## Zr2Pt2GaSb [I-42d]
hybrid DFT (HSE06) results
computed lowest direct band-gap energy E_dir: 1.406 eV

## Rh7Ir [#225]
HSE03 results
DOS near EF (about ±0.2 eV): 0.989 states/eV per atom

## PtCaGeSi2 [#107]
HISS results
computed band gap: 0.0 eV

## NbLaCa2O6 [#146], -1% biaxial strain parallel to (0001)
DFT (r2SCAN) results
a-axis length: 5.713 Å
unit-cell edge length c: 15.12 Å
calculated density: 4.753 g/cm^3
mean NN distance: 2.093 Å
shortest Nb–neighbor distance in the first coordination shell: 1.947 Å
longest Nb–neighbour distance in the first coordination sphere: 2.081 Å

## Rb2LuGaCl6 [R-3]
DFT (PBEsol) results
conduction-band effective mass: 0.77 m_0

## Ba2AuO2I [R-3m]
hybrid DFT (HSE06) results
computed band gap: 3.5 eV

## Al3PSb2 [#156]
PET-OMAD-S (machine-learned potential) results
orientation-averaged phonon thermal conductivity at room temperature: 18.43 W/m-K
in-plane (⊥ c) lattice thermal conductivity at room temperature: 20.45 W/m-K
κL along the c axis at room temperature: 14.39 W/m-K
orientation-averaged phonon thermal conductivity at room temperature for isotopically pure material: 18.66 W/m-K

## As4Se5 [#11]
r2SCAN+D3(BJ) results
hole effective mass (harmonic mean over directions): 0.905 m_0
modulus of rigidity (Hill average): 8.46 GPa
Hill-averaged Young's modulus: 21.28 GPa
νH: 0.258

## orthorhombic ruthenium diboride, strained +2.25% in shear between [001] and [100]
PBEsol+DMFT results
largest screened d-shell local moment in the paramagnetic phase: 0.044 Bohr magnetons
maximum instantaneous local moment of a d shell: 1.504 Bohr magnetons
quasiparticle mass enhancement: 1.074

## GaMn2Ge [#225]
DFT (PBEsol) results
ΘD (elastic): 361.9 K

## PbMgK2Te4 [#121]
SCAN results
computed band gap: 0.4 eV

## Ag2CuC3N3S3 [#8], +2.4% biaxial strain parallel to (001)
DFT (PBEsol) results
cell volume per atom: 21 A^3/atom

## AlAuMo [#107], at the lattice parameters of NbAuAl
DFT (LDA) results
DOS near EF (about ±0.2 eV): 0.988 states/eV per atom
average Fermi velocity: 2.896 10⁵ m/s

## Rb2PdO2 [Cmc21], on the lattice of K2PdO2
MACE-MPA-0 (machine-learned potential) results
lowest optical-branch frequency at the BZ center (negative for an imaginary mode): 17.44 cm-1

## GaTi3 [#223]
DFT (r2SCAN) results
remark: without LO-TO splitting
highest Γ-point phonon frequency: 347 cm-1

## B4PAsSb2 [#25], 4 GPa
hybrid DFT (HSE06) results
lowest optical-branch frequency at the BZ center (negative for an imaginary mode): 115.7 cm-1

## ordered AlP0.5Sb0.5 [#160]
DFT (PBEsol) results
remark: without LO-TO splitting
highest Γ-point phonon frequency: 414 cm-1

## SnAlLa [#187]
SCAN results
remark: doubtful
average Fermi velocity: 3.566 10⁵ m/s

## AgF3 [P6322]
hybrid DFT (HSE06) results
cell volume per atom: 14 A^3/atom

## AlGa2PAs2 [#156]
hybrid DFT (HSE06) results
remark: without LO-TO splitting
highest Γ-point phonon frequency: 417 cm-1

## AlCdSbSe [#160]
optB88-vdW results
C13: 27.62 GPa
C33: 90.10 GPa
C44: 18.22 GPa
νH: 0.300
polycrystalline P-wave velocity: 3.997 km/s
transverse sound velocity vt of the polycrystalline aggregate: 2.138 km/s

## AlGaPSb [#26], at the lattice parameters of GaAlAsSb
DFT (LDA) results
remark: without LO-TO splitting
highest Γ-point phonon frequency: 402 cm-1

## Ga3InPSb2As [#25], -2% axial strain in the [001] direction
DFT (LDA) results
remark: without LO-TO splitting
highest Γ-point phonon frequency: 318 cm-1

## In2Hf2N [#166]
DFT (r2SCAN) results
c-axis resistivity–mean free path product: 18.81 10⁻¹⁶ Ω m²